## amorphous HfO₂ film surface with an areal OH density of 6.7/nm², reaction C3H7O* + H2O → iPrOH + OH* at a full inhibitor layer of isopropanol (bound by iPrOH + OH* → C3H7O* + H2O; 5.0 per nm²), 1.19 nm² cell
optB88-vdW//r²SCAN+rVV10 results
remark: r2SCAN+rVV10 missed its lab check on layers' densities and losses; an unconfirmed saddle; one patch of a glass that a learned potential made; the top comes before the co-reactant splits
transition-state energy relative to the adsorbed state: 0.87 eV
transition-state level, with the zero of energy at the separated reactants: 0.02 eV